First-principles data

PW91 predicts that beta-PdZn (P4/mmm, #123) (+2% strain along the [100] axis, no transverse cell relaxation) has a lowest optical phonon at the zone centre (negative if imaginary) of 149.9 cm⁻¹.
PET-OMat-S (machine-learned potential) gives CaPbSn2Se6 (P4/mmm) a lowest optical phonon at the zone centre (negative if imaginary) of -115.7 cm⁻¹.
PET-OMat-S (machine-learned potential) gives HfNbCN (P4/mmm, #123) a lowest optical phonon at the zone centre (negative if imaginary) of 171.0 cm⁻¹.
PBE predicts that a freestanding sheet of ScAsSe2Te (remark: doubtful: differences from other cells or methods may come from unequal k-meshes, smearings or other settings) has a lowest optical phonon at the zone centre (negative if imaginary) of 49.73 cm⁻¹.
SevenNet-0+D3(BJ) (machine-learned potential) gives MoSTe (R3m, #160) (under biaxial strain of +2.4% in the (0001) plane) a lowest optical phonon at the zone centre (negative if imaginary) of 108.9 cm⁻¹.
PBEsol predicts that wurtzite indium(III) nitride has a lowest optical phonon at the zone centre (negative if imaginary) of 75.74 cm⁻¹.
PBEsol gives MoSiC2 (P3m1) a lowest optical phonon at the zone centre (negative if imaginary) of 152.9 cm⁻¹.
r2SCAN gives D022 MoAl3 a lowest optical phonon at the zone centre (negative if imaginary) of 203.9 cm⁻¹.
r2SCAN+rVV10 predicts that RuPt (P4/mmm, #123) has a lowest optical phonon at the zone centre (negative if imaginary) of 160.5 cm⁻¹.
PBEsol gives Ga2PAs (P3m1, #156) a lowest optical phonon at the zone centre (negative if imaginary) of 61.99 cm⁻¹.
SevenNet-l3i5 (machine-learned potential) predicts that ZnIn2HfO6 (P-6m2, #187) has a lowest optical phonon at the zone centre (negative if imaginary) of -33.35 cm⁻¹.
PBE+D3 predicts that Al2AsP (P3m1, #156) (under biaxial strain of +1.5% in the (10-10) plane) has a lowest optical phonon at the zone centre (negative if imaginary) of 90.07 cm⁻¹.